Calculated properties

1. Hg7Cd24NbTe32 (001) surface (Cm, #8): r2SCAN+rVV10 E_surf 0.4 J m⁻²